Simulation summary

formula & case & functional & remark & result \\
\hline
a-InGaZnO (In:Ga:Zn = 3:2:1) & In atom (with a share of the trapped electrons; neighbours O at 2.16, 2.17, 2.21, 2.22 and 2.28 Å; nearest metal In at 2.92 Å; 4.47 Å from the defect) at interstitial H (charge -1; as a hydroxyl; nearest metals Ga at 2.3 Å, Ga at 2.5 Å, In at 2.6 Å, In at 3.1 Å and In at 3.2 Å) & HSE06 ΔSCF on r2SCAN geometries & not checked against measurements; a learned potential made the glass; metals trap two of the electrons, and in HSE06 such forms are almost never as stable as charge +1; includes a lasting rearrangement of the glass; without the cell's charged background, about 0.2 eV higher per unit of positive charge & In 3d XPS binding energy shift vs. the mean over In atoms in the defect-free film -0.40 eV \\
amorphous InGaZnO$_{4}$ (a-InGaZnO$_{4}$) & In atom (with a share of the trapped electrons; neighbours O at 2.17, 2.18, 2.23 and 2.28 Å; nearest metal In at 2.90 Å; 1.86 Å from the defect) at an O vacancy holding one H (charge -1; as H on metal; the missing O was bonded to 2 In and 1 Zn; nearest metals In at 1.8 Å, In at 1.9 Å, Zn at 2.2 Å, Ga at 2.8 Å and Ga at 3.0 Å) & HSE06 ΔSCF on r2SCAN geometries & not checked against measurements; a learned potential made the glass; the structure isn't a minimum in HSE06; it may ionize in a larger cell; metals trap two of the electrons, and in HSE06 such forms are almost never as stable as charge +1; without the cell's charged background, about 0.2 eV higher per unit of positive charge & In 3d XPS binding energy shift vs. the mean over In atoms in the defect-free film -0.49 eV \\
amorphous SiO$_{2}$ on an amorphous InGaZnO$_{4}$ substrate & In atom (bonded to 3 O at 2.03 to 2.18 Å and 1 In at 2.75 Å; 2.9 Å from the defect's centre; 1.1 Å into the amorphous InGaZnO4 from the interface) at an O vacancy with added H (charge +1; 1.3 Å into the amorphous SiO2 from the interface) in a stack & r2SCAN ΔSCF on HSE06 geometries & atoms' shifts narrowly missed their lab check; one small model of the interface; includes a wider rearrangement of the stack; atoms move off their sites; the passivant doesn't stay bonded at the defect; a lower structure may be missing & In 3d core-level shift with respect to the mean binding energy in the interior of a-InGaZnO$_{4}$ without the defect 0.69 eV \\
amorphous indium-zinc oxide (2:1 In:Zn) & In atom (neighbours O at 2.07, 2.19, 2.22, 2.27 and 2.35 Å; H at 1.83 Å; nearest metal In at 3.12 Å; 1.83 Å from the defect) at interstitial H (charge -1; as H on metal; nearest metals In at 1.8 Å, In at 2.1 Å, In at 2.4 Å, Zn at 3.0 Å and Zn at 3.1 Å) & HSE06 ΔSCF on r2SCAN geometries & not checked against measurements; a learned potential made the glass; usually not the lowest form at this charge; without the cell's charged background, about 0.2 eV higher per unit of positive charge & In 3d XPS binding energy shift vs. the mean over In atoms in the defect-free film -0.48 eV \\
InP & point defect Be$_{\mathrm{In}}$, charge -1, atom: In with 4 P at 2.56 to 2.58 Å, 4.1 Å from the defect & HSE06 ΔSCF on r2SCAN geometries & such values missed their lab check, which had only other elements; one k-point can split like atoms by about 0.3 eV & In 3d core-level shift relative to the perfect crystal -0.28 eV \\
amorphous Al$_{2}$O$_{3}$ on an amorphous InGa$_{3}$Zn$_{2}$O$_{8}$ substrate & In atom (bonded to 6 O at 2.06 to 2.41 Å; 2.3 Å from the defect's centre; 5.4 Å into the amorphous InGa3Zn2O8 from the other interface) at an O vacancy (charge 0; 6.5 Å into the amorphous InGa3Zn2O8 from the interface) in a stack & r2SCAN ΔSCF on HSE06 geometries & atoms' shifts narrowly missed their lab check; one small model of the interface & In 3d core-level shift with respect to the mean binding energy in the interior of a-InGa$_{3}$Zn$_{2}$O$_{8}$ without the defect 0.21 eV \\
a-InGaZnO (In:Ga:Zn = 1:3:2) & In atom (with a share of the trapped electrons; neighbours O at 2.17, 2.24, 2.31, 2.40 and 2.61 Å; nearest metal Zn at 2.62 Å; 2.95 Å from the defect) at interstitial H (charge -1; as a hydroxyl; nearest metals Zn at 2.4 Å, Ga at 2.4 Å, In at 2.7 Å, Zn at 2.8 Å and Zn at 2.8 Å) & r2SCAN ΔSCF & not checked against measurements; a learned potential made the glass; metals trap two of the electrons, and in HSE06 such forms are almost never as stable as charge +1; without the cell's charged background, about 0.2 eV higher per unit of positive charge & In 3d XPS binding energy shift vs. the mean over In atoms in the defect-free film -0.58 eV \\
a-InGaZnO (In:Ga:Zn = 5:1:6) & In atom (neighbours O at 2.08, 2.11, 2.24, 2.26, 2.27 and 2.29 Å; nearest metal In at 3.07 Å; 2.6 Å from the defect) at interstitial H (charge +1; as a hydroxyl; nearest metals In at 2.4 Å, Zn at 2.5 Å, In at 2.6 Å, In at 2.7 Å and In at 3.0 Å) & HSE06 ΔSCF on r2SCAN geometries & not checked against measurements; a learned potential made the glass; without the cell's charged background, about 0.2 eV higher per unit of positive charge & In 3d XPS binding energy shift vs. the mean over In atoms in the defect-free film 0.31 eV \\